| Formula | Space group | System | Method | Surface energy [J/m²] |
|---|---|---|---|---|
| hexagonal BaNi | P6₃/mmc, hexagonal | (101̄0)-oriented surface, no spin | DFT-PBE | 0.47 |
| CsMgPt5Bi2 | P4/mmm | (001) surface, another cut | r2SCAN+rVV10 | 0.59 |
| monoclinic CsTaNbS₄ | P2₁/m, monoclinic | (1 0 0)-oriented surface | DFT-r2SCAN | 0.38 |
| orthorhombic Ra₂Rh₅B₄ | Fmmm, orthorhombic | (0 1 0)-oriented surface | DFT-r2SCAN | 0.66 |
| tetragonal KCu₂Se₂ | I4/mmm, tetragonal | (0 0 1)-oriented surface | DFT-PBE | 0.24 |
| monoclinic CaLaTeI₃ | P2₁/m, monoclinic | (0 0 1)-oriented surface | r2SCAN+rVV10 | 0.11 |
| Ca3SiO | Pm-3m | (100) surface | DFT-PBE | 0.89 |
| B2 PdCu | Pm3̄m, cubic | (2 1 0)-oriented surface | DFT-r2SCAN | 1.84 |
| monoclinic BaTeI | C2/m, monoclinic | (2 0 1)-oriented surface | rev-vdW-DF2 | 0.30 |
| monoclinic La₄NiN | C2/m, monoclinic | (2 0 1)-oriented surface, no spin | DFT-r2SCAN | 0.74 |
| IrPtSi | Pnma | (112) surface | DFT-r2SCAN | 1.70 |
| tetragonal YSbSe | I4/mmm, tetragonal | (1 1 2)-oriented surface | r2SCAN+rVV10 | 0.66 |